First-principles data

VCrRuAl in F-43m
functional: r2SCAN
average net Bader charge per V atom: 0.90 e
average net Bader charge per Cr atom: 0.07 e
average net Bader charge per Ru atom: -2.49 e
average net Bader charge per Al atom: 1.52 e

CoPd2O6 in P-31m
functional: HSE06
theoretical minimum direct band gap: 2.59 eV

Ce3Au3Bi4 in I-43d
functional: r2SCAN+rVV10
number of 5d electrons per cerium atom in filled states: 2.1
barycentre of the filled part of the Ce 5d band referenced to the valence band edge Ev: -2.45 eV
number of 4f electrons per cerium atom in filled states: 1.2
barycentre of the filled part of the Ce 4f band referenced to the valence band edge Ev: -0.24 eV
number of 5d electrons per gold atom in filled states: 9.6
barycentre of the filled part of the Au 5d band referenced to the valence band edge Ev: -4.97 eV

Sc2TiIn in Ama2
functional: r2SCAN
mean atomic volume: 21.6 Å^3/atom

TaWMo6 in P4/mmm
functional: r2SCAN
CIELAB lightness L*: 81
CIE 1976 a* coordinate: 1
b* coordinate in CIELAB colour space: -1
colour coordinate C* (CIELAB): 2

TiMn2Ga5 in I4/mmm
functional: r2SCAN
remark: metallic, and in good metals electrons carry most of the heat
Pugh ratio (K/G): 1.33
longitudinal sound velocity: 5.18 km/s
speed of sound (transverse waves): 3.18 km/s
vm: 3.51 km/s
Debye temperature: 428 K
minimum lattice thermal conductivity: 1.1 W/(m·K)

ZrZn2Ge in I4/mmm
functional: r2SCAN
unscreened free-electron (Drude) plasma energy: 4.24 eV
lowest principal unscreened plasma frequency: 3.41 eV
position of the lowest plasmon resonance: 15.44 eV
absorptance averaged over the solar spectrum in the opaque limit: 44 %
daylight transmittance of a 10 nm film: 17 %
hyperbolic window width: 0.00 eV

MgBeSi2P4 in I-4
functional: r2SCAN
number of 3p electrons per silicon atom in filled states: 2.4
number of 3p electrons per phosphorus atom in filled states: 3.9
barycentre of the filled part of the P 3p band referenced to the valence band edge Ev: -2.65 eV

ThCoSi3 in I4mm
functional: r2SCAN
remark: metallic, and in good metals electrons carry most of the heat
Pugh ratio (K/G): 1.77
longitudinal sound velocity: 5.66 km/s
speed of sound (transverse waves): 3.21 km/s
vm: 3.57 km/s
Debye temperature: 419 K
minimum lattice thermal conductivity: 1.0 W/(m·K)

Ra2CaRuO6 in Fm-3m
functional: r2SCAN
λ at the reflectance dip: 480 nm
reflectivity at the dip wavelength: 21 %

SrZn2GaSn in I4mm
functional: r2SCAN
resistivity–mean free path product along the worst axis: 30.9 ×10⁻¹⁶ Ω m²

Pd8Cu2Ga in C2/m
functional: r2SCAN
real relative permittivity (n² − k²) at 633 nm: -11
imaginary part of the relative permittivity at 633 nm: 20